Calculated properties

Task: estimate the B2GP-PLYP-D3(BJ)//ωB97X-D3(BJ) result for gaseous Mn(OH)(hfac)⁻ (quintet, anion of: (hexafluoroacetylacetonato)(hydroxo)manganese).
Answer: electronic energy of the septet relative to the quintet 0.15 eV